| crystal | space group | case | theory | remark | binding energy E_b between the vacancy and the B interstitial (zero-point vibrations omitted, positive if binding is favourable) [eV] | trapping energy of interstitial boron at the vacancy (positive if trapping is favourable, including r2SCAN zero-point energy) [eV] |
|---|---|---|---|---|---|---|
| WN | Pm-3m | B bound to the W vacancy, B in 3-fold N coordination | RPBE on rescaled r2SCAN geometries | not checked against measurements | 0.78 | 0.78 |
| Ta | Im-3m | B–vacancy complex, B in 9-fold Ta coordination | r2SCAN+rVV10 on rescaled r2SCAN geometries | not checked against measurements | 1.28 | 1.36 |
| NbAl3 | I4/mmm | B bound to the Nb vacancy, B adjacent to 4 Al and 1 Nb | r2SCAN+rVV10 on rescaled r2SCAN geometries | not checked against measurements; a site further from the vacancy may bind it more | -0.21 | -0.17 |